DFT results

## clean CuO(111), reaction Cu* + HCOOH(g) → Cu(HCOO)* + H* (on O) at a top Cu atom (originally bonded to 3 O), 1.39 nm² slab cell
r2SCAN+rVV10 results
remark: not checked against measurements; r2SCAN+rVV10 distorts this crystal's cell
ΔE_rxn for the ligand-uptake step: -2.24 eV

## regular Al-Sn bond near the interface of amorphous Al2O3 on SnO(001), 0.7 Å into the SnO from interface 1, total charge 0, reaction: Al-Sn + H2O → Al-OH + H-Sn
HSE06+D3(BJ) results
remark: one path at one site in one model; an end point may not be fully relaxed; not checked against measurements
reverse energy barrier: 1.42 eV

## gas-phase reaction Sc(Me-amd)3 → Sc(CH3NC(CH2)NCH3)(Me-amd) + HMe-amd, HMe-amd: N,N'-dimethylacetamidine, Me-amd: N,N'-dimethylacetamidinate
ωB97M(2)//PBE0-D3(BJ) results
remark: not checked against measurements
molar enthalpy of reaction at 298 K: 276.0 kJ/mol

## first transition state in the aqueous cleavage of the Si-O bond of Si(CH3)(OH)2-OSiH3 (a cluster model of a low-k organosilicate) by NH2OH (by its O), 3 further explicit waters, etchant at 1 mol/L, associative path; at this point: Si-O forms
ωB97M-V/SMD//B3LYP-D4 results
Si–O(leaving group) Wiberg bond index: 0.62
intrinsic atomic orbital (IAO) charge on the Si center: 1.79 e
leaving O atom charge (IAO): -1.03 e
Si-O WBO (bond being formed): 0.23

## ScHCl (space group R-3m), r2SCAN structure
PBEsol + Boltzmann transport with a constant mean free path results
remark: not checked against measurements; without dispersion, so weakly bound layers or chains may lie too far apart
transverse orbital magnetoresistance ratio averaged over three axes for field times mean free path of 100 T nm: 0.83 %
transverse orbital magnetoresistance ratio averaged over three axes for field times mean free path of 1000 T nm: 52 %
orbital Δρ/ρ (B ∥ I, three-axis average, Bℓ = 100 T nm): 0.20 %
orbital Δρ/ρ (B ∥ I, three-axis average, Bℓ = 1000 T nm): 1.8 %

## the reaction Al(acac)(CH3)* → Al(CH3)* + acac* on Rh(211), acac: acetylacetonate
harmonic transition-state theory on RPBE//rev-vdW-DF2 results
remark: DFT didn't follow the whole path
log10 of the forward rate coefficient in s⁻¹ at 200 °C: 1.5
log10 of the forward rate coefficient in s⁻¹ at 300 °C: 3.7
log10 of the forward rate coefficient in s⁻¹ at 400 °C: 5.2
300 °C reverse rate constant per site at unit coverages, log10(k/s⁻¹): 2.2

## fluorinated wz-ZnO(10-10), 11.9 F nm⁻², ligand transfer F* + SiCl3(CH3) → Cl* + SiFCl2(CH3), which hands Cl to a top Zn atom (originally bonded to 4 F and 1 O), 1.34 nm² slab cell
transition-state theory on r2SCAN+rVV10 results
remark: this method missed its lab check on barriers; the surface is metastable, as it has a lower form
log10 of the rate per vacant site in s⁻¹ for barrier crossing from the gas phase, 1 Torr and 150 °C: 0.3
log10 of the rate per vacant site in s⁻¹ for barrier crossing from the gas phase, 1 Torr and 250 °C: 0.4
log10 of the rate per vacant site in s⁻¹ for barrier crossing from the gas phase, 1 Torr and 350 °C: 0.4
common logarithm of the elementary-step rate constant in s⁻¹ at 150 °C, referenced to the adsorbed state: 5.2
common logarithm of the elementary-step rate constant in s⁻¹ at 250 °C, referenced to the adsorbed state: 6.5
common logarithm of the elementary-step rate constant in s⁻¹ at 350 °C, referenced to the adsorbed state: 7.3

## a-SiO2 (4.1 OH/nm²), C atom (in C12H33HfN4; bonded to 3 H and C; C-C 1.53 Å; one of 3 alike) of reacted Hf(NEtMe)4 (turned into C12H33HfN4 (with H from the slab, on O)), coverage 0.69 × 10¹⁴ cm⁻²
r2SCAN ΔSCF on r2SCAN+rVV10 geometries results
remark: not checked against measurements; one small patch, and a learned potential made the glass; the surface is metastable, as it has a lower form; other products may be lower
BE(C 1s) − BE(C 1s of C bonded to 3 H and one C in Hf(NEtMe)4 gas): -0.60 eV
initial-state part of the C 1s shift (relative to C bonded to 3 H and C in gaseous Hf(NEtMe)4): -0.05 eV
final-state (screening) part of the C 1s shift (relative to C bonded to 3 H and C in gaseous Hf(NEtMe)4): -0.55 eV

## clean Si(001)-2x1, rebonded SB-stepped, reaction AsH2C(CH3)3(g) → AsHC(CH3)3* + H* (dissociative adsorption) at two neighbouring rebonded atoms at a step's foot (bare Si and bare Si), in-plane supercell area 4.73 nm²
rev-vdW-DF2//r2SCAN+rVV10 results
remark: not checked against measurements; other bonds change too; the steps were kept buckled, though a level form with spins is lower in some methods
adsorption energy before reaction, E(adsorbed) − E(separated): -1.42 eV

## loss of one H atom from adsorbed CHNH to the Al/Ir-terminated IrAl(110) surface, leaving CNH* and H*
optB88-vdW//rev-vdW-DF2 results
remark: the same calculation in rev-vdW-DF2 missed its lab check
transition-state energy relative to the adsorbed reactant: 1.17 eV

## gaseous SnCl3
PBE0-D3(BJ) results
molecular dipole moment: 1.97 D
energy of the highest occupied molecular orbital: -7.72 eV
calculated HOMO–LUMO gap: 2.65 eV
zero-point vibrational correction: 8.3 kJ/mol
absolute entropy at 298 K (standard state): 348 J/(mol K)
harmonic IR peak position of the most intense band: 366 cm^-1

## a single Ru adatom on Ta(110)
RPBE results
remark: the same calculation in r2SCAN+rVV10 missed its lab check on barriers
minimum activation energy for surface diffusion by hopping: 0.649 eV

## wurtzite AlN with 12.5% Ca and 12.5% Si on the cation sublattice, zero stress, one Al36Ca6Si6N48 special quasirandom structure (SQS)
HSE results
c-axis longitudinal acoustic velocity with piezoelectric stiffening: 10.22 km/s

## Al/Co-terminated CoAl(110) with adsorbed cyclo-CH(CH2CH3)CH2CH2CH2CH2
RPBE//rev-vdW-DF2 results
remark: the same calculation in rev-vdW-DF2 missed its lab check
binding energy to the surface (negative if bound): 0.46 eV
formation energy ΔEf with respect to gaseous CH4 and H2: 6.13 eV

## Lu+Ta co-substituted Hf0.5Zr0.5O2 with the tetragonal P42/nmc structure (cation-site fractions: 6.25% Lu, 6.25% Ta), zero stress, one Hf14Zr14Lu2Ta2O64 special quasirandom structure (SQS)
GGA-PBEsol results
remark: the same calculation in r2SCAN+rVV10 missed its lab check
total energy relative to the ferroelectric orthorhombic phase (Pca21): 43.5 meV per formula unit

## CH3C(C)CH2 adspecies on the Al termination of RuAl(100)
RPBE//rev-vdW-DF2 results
remark: the same calculation in rev-vdW-DF2 missed its lab check
formation energy ΔEf with respect to gaseous CH4 and H2: 5.11 eV